Calculations on Sn on Ta's site in amorphous Ta2O5 with HSE06 hybrid DFT (remark: this method failed its lab check; a learned potential made the glass) yield a σ of ε(0/-1) − E_VBM over sites of 0.14 eV, a σ of ε(-1/-2) − E_VBM over sites of 0.27 eV, a σ of ε(-2/-3) − E_VBM over sites of 0.38 eV and a σ of ε(-1/-3) − E_VBM over sites of 0.12 eV.
Calculations on amorphous C60H40 at 2.467 g/cm³ with r²SCAN+rVV10 (remark: a learned potential made the glass; the glass is under strong stress) yield a system pressure of 26.7 GPa.
Calculations on In–Se–S glass (10 at.% In, 19 at.% Se and 71 at.% S) with r²SCAN+rVV10 (remark: a learned potential made the glass) yield a harmonic specific heat at 500 K of 0.486 J/g·K and a harmonic specific heat at 600 K of 0.492 J/g·K.
With r²SCAN+rVV10, we obtain for Si0.146C0.854:H glass (11 at.% H, ρ = 2.265 g/cm³) (remark: a learned potential made the glass) a harmonic specific heat at 500 K of 1.24 J/g·K and a harmonic specific heat at 600 K of 1.37 J/g·K.